DFT results

| compound | space group | case | experiment | method | remark | result |
|---|---|---|---|---|---|---|
| InGaS2 | P21/m | - | - | LDA | - | calculated energy band gap 0.45 eV |
| Al₄NiLaGe₂ | R3̄m | +2% biaxial strain in the (0001) plane | - | r²SCAN+rVV10 | - | electronic DOS in a window of about ±0.2 eV centered on the Fermi energy 0.217 states/eV per atom; elastic strain energy 9.413 meV/atom; half-trace of the in-plane stress tensor (compression negative) 3.755 GPa |
| Al2BAs3 | P3m1 | +1% uniaxial strain along [0001], other dimensions held | - | HSE06 | - | calculated Eg^dir 1.203 eV |
| ScNi4Cu | F-43m | - | - | PBEsol | - | electronic DOS in a window of about ±0.2 eV centered on the Fermi energy 1.038 states/eV per atom; Hill-averaged shear modulus GH 86.35 GPa; aggregate Young's modulus Y (VRH) 223.0 GPa; C11 274.8 GPa; C12 129.8 GPa; C44 97.01 GPa |
| SrN₆ | Fddd | - | formation enthalpy = 1.7 kcal/mol, or 0.0105 eV/atom | PBEsol | - | E_form -0.27 eV per atom |
| NiB | Cmcm | -4.5% uniaxial strain along [010] | - | MACE-MPA-0 (machine-learned potential) | - | elastic strain energy 20.24 meV/atom; σ (uniaxial, tension positive) -18.30 GPa |
| HfZrTiS6 | Cm | - | - | r²SCAN+D3(BJ) | - | E_form -1.77 eV per atom |
| PtSnHf₂Se₈ | P2/m | +1.2% uniaxial strain along [100] | - | r²SCAN+rVV10 | - | electronic DOS in a window of about ±0.4 eV centered on the Fermi energy 0.219 states/eV per atom; elastic strain energy 0.793 meV/atom; σ (uniaxial, tension positive) 0.944 GPa |
| Hg3NI3 | Pm | - | - | r2SCAN | doubtful: the gap is so narrow that the bands may be inverted | hole conductivity effective mass (directional harmonic mean) 0.738 m_e |
| Au2SiS3 | Cmc21 | - | - | PBEsol | - | bulk modulus K 15 GPa |
| Cd₂BaCs₂Se₄ | C2/m | +3.6% uniaxial strain along [100], other dimensions held | - | PBEsol | - | static dielectric constant κ 11.7 |
| VBiO₄ | C2 | - | - | r2SCAN | - | median optical transition energy 6.567 eV |
| ThCs₂Cl₄I₂ | C2/m | - | - | PBEsol | doubtful | hole conductivity effective mass (directional harmonic mean) 3.717 m_e |
| Ru₃ZrO₈ | Immm | - | - | PET-OMat-S (machine-learned potential) | - | volume per atom 11.3 A^3/atom |
| Au₂TiSc | Pmma | - | - | HSE06 | doubtful: the cell isn't fully relaxed | magnetic moment 0.42 μ_B/atom |
| MnAlSn | I4mm | - | - | PBEsol | - | Hill-averaged shear modulus GH 89.61 GPa; aggregate Young's modulus Y (VRH) 220.8 GPa; C11 235.5 GPa; C12 83.94 GPa; C13 100.7 GPa |